Relaxed structures from a DFT study of the ligand transfer F* + Si(CH3)4 → CH3* + SiF(CH3)3, which hands CH3 to a top Hf atom (originally bonded to 6 F) on HfF4(-111)

They can include metastable forms and reference structures, such as a clean host or a free molecule. Learned potentials proposed many of the starting structures, and made any amorphous part.

A slab (C4F156H12Hf39Si), relaxed in r2SCAN+rVV10 with the first 69 atoms held:
212
Lattice="12.5099 0 0 -5.5877 14.193 0 0 0 32.5" pbc="T T F"
F 2.806 2.562 6
F 9.289 7.303 6.003
F 3.25 12.025 6.001
F 7.399 2.317 6.46
F 1.357 7.042 6.458
F 7.832 11.774 6.458
F 9.179 4.508 6.99
F 3.135 9.234 7.002
F -2.896 13.965 7
Hf 2.873 1.562 7.592
Hf 9.352 6.297 7.591
Hf 3.318 11.026 7.593
F 4.962 1.694 7.654
F -1.068 6.424 7.657
F 5.406 11.157 7.656
F 10.967 2.08 7.878
F 4.935 6.812 7.878
F -1.099 11.543 7.879
F 0.926 1.595 8.066
F 7.404 6.326 8.066
F 1.37 11.058 8.068
Hf 6.797 2.468 8.224
Hf 0.766 7.2 8.225
Hf 7.242 11.93 8.226
F 5.95 4.295 8.403
F -0.084 9.026 8.404
F 6.392 13.757 8.407
F 2.838 3.26 8.813
F 9.318 7.992 8.816
F 3.283 12.723 8.813
F 7.476 0.687 8.967
F 1.449 5.42 8.967
F 7.925 10.15 8.967
F 8.323 3.148 9.326
F 2.291 7.88 9.329
F -3.742 12.61 9.329
F 3.163 0.768 9.55
Hf 11.789 1.54 9.489
F 9.638 5.498 9.549
Hf 5.758 6.271 9.489
Hf -0.275 11.001 9.49
F 3.607 10.232 9.551
F 9.937 0.584 9.859
F 3.909 5.311 9.859
F -2.126 10.045 9.86
F 5.786 2.323 10.029
F 0.604 3.093 10.028
F -0.245 7.053 10.029
F 7.082 7.824 10.027
F 6.231 11.78 10.029
F 1.05 12.554 10.03
F 10.603 3.17 10.136
F 4.571 7.9 10.135
F -1.461 12.632 10.136
F 0.861 0.434 10.394
F 7.336 5.162 10.395
F 1.303 9.893 10.395
Hf 2.266 4.192 10.596
Hf 8.743 8.924 10.597
Hf 2.71 13.655 10.597
F 3.833 2.986 11.087
Hf 9.09 4.203 11.057
F -2.197 7.72 11.088
Hf 3.058 8.934 11.057
F 4.281 12.452 11.087
Hf -2.975 13.665 11.057
F 6.87 0.623 11.476
F 0.838 5.354 11.476
F 7.316 10.086 11.477
F 11.543 1.487 11.616
F 5.511 6.22 11.617
F -0.521 10.949 11.617
F 4.4 0.501 11.7
F -1.634 5.233 11.698
F 4.844 9.964 11.699
F 7.498 3.023 11.784
F 1.466 7.754 11.785
F -4.567 12.486 11.784
Hf 5.532 2.192 12.04
Hf -0.5 6.921 12.04
Hf 5.976 11.654 12.04
F 9.229 0.402 12.239
F 3.197 5.133 12.239
F -2.834 9.862 12.239
F 1.705 3.048 12.299
F 8.182 7.776 12.297
F 2.153 12.509 12.299
F 9.872 3.012 12.583
F 3.84 7.743 12.584
F -2.192 12.473 12.583
F 2.078 0.616 12.65
F 8.554 5.345 12.651
F 2.523 10.077 12.651
F 5.465 4.086 12.851
F -0.566 8.816 12.854
F 5.91 13.547 12.852
F 3.925 2.245 13.425
F -2.108 6.976 13.422
F 4.37 11.707 13.427
Hf 10.634 1.263 13.453
Hf 4.601 5.994 13.454
Hf -1.428 10.724 13.451
F 0.117 1.552 13.841
F 6.302 1.582 13.818
F 0.269 6.31 13.817
F 6.594 6.281 13.843
F 0.563 11.015 13.84
F 6.747 11.042 13.814
Hf 2.057 2.11 14.177
Hf 8.533 6.837 14.174
Hf 2.502 11.57 14.179
F 8.718 1.536 14.317
F 2.685 6.269 14.318
F -3.344 10.996 14.313
F 1.407 4.041 14.52
F 7.88 8.769 14.516
F 1.849 13.5 14.521
F 10.743 2.781 14.935
F 4.709 7.512 14.94
F -1.322 12.239 14.938
F 2.691 0.233 14.991
F 9.168 4.964 14.994
F 3.136 9.696 14.995
F 10.756 0.115 15.168
F 4.718 4.845 15.168
F -1.302 9.577 15.171
Hf 7.215 1.141 15.642
Hf 1.185 5.872 15.642
Hf 7.662 10.603 15.634
F 3.465 2.509 15.737
F -2.562 7.235 15.732
F 3.907 11.971 15.74
F 5.323 0.175 15.773
F -0.708 4.91 15.775
F 5.763 9.645 15.774
F 1.034 2.087 16.01
F 7.515 6.82 16.008
F 1.472 11.545 16.01
F 6.02 2.727 16.104
F -0.007 7.465 16.095
F 6.469 12.19 16.097
F 8.705 0.024 16.447
F -3.355 9.478 16.439
F 8.609 2.586 16.545
Hf 10.109 3.954 16.519
F 2.67 4.748 16.454
F 2.581 7.318 16.548
Hf 4.077 8.691 16.523
F -3.454 12.042 16.542
Hf -1.961 13.417 16.516
Hf 4.384 3.82 17.12
Hf -1.647 8.546 17.102
Hf 4.829 13.288 17.115
F 6.117 4.934 17.345
F 12.151 0.195 17.351
F 11.39 2.59 17.427
F 5.363 7.331 17.433
F 0.082 9.657 17.367
F -0.68 12.056 17.438
F 2.104 0.235 17.462
F 8.586 4.97 17.467
F 2.554 9.709 17.464
F 6.871 0.871 17.637
F 0.84 5.614 17.635
F 7.322 10.323 17.621
F 4.37 0.171 18.14
Hf 0.788 1.803 18.065
F 2.611 2.707 18.081
F -1.655 4.89 18.149
Hf 7.267 6.536 18.062
F 9.09 7.442 18.074
Hf 1.227 11.273 18.065
F 3.031 12.193 18.079
F 4.82 9.627 18.163
F 9.983 0.242 18.564
F 5.193 2.579 18.618
F 3.953 4.965 18.57
F -0.849 7.295 18.599
F -2.093 9.685 18.563
F 5.594 12.017 18.595
F 0.41 3.58 19.204
F 6.902 8.318 19.202
F 0.841 13.04 19.231
Hf 5.885 0.823 19.48
Hf -0.13 5.557 19.484
Hf 6.362 10.296 19.47
F 0.755 0.932 19.722
F 7.232 5.666 19.721
F 1.236 10.399 19.724
F 7.798 11.254 20.214
F 1.427 6.154 20.344
F 7.389 1.52 20.362
H -1.684 11.241 20.357
H -0.346 8.482 20.641
H -3.419 8.78 20.552
F 4.633 0.686 20.876
F -1.357 5.309 20.89
F 5.191 10.094 20.929
C -1.629 11.319 21.446
C -3.416 8.81 21.644
C -0.408 8.52 21.731
H -0.66 11.749 21.715
H -2.407 12.015 21.766
H 9.018 7.783 22.009
H 8.211 9.355 21.991
H -0.553 7.51 22.122
H 0.558 8.884 22.086
Si -1.832 9.63 22.235
C -1.871 9.793 24.098
H -2.703 10.422 24.424
H -0.949 10.242 24.475
H -1.985 8.818 24.576
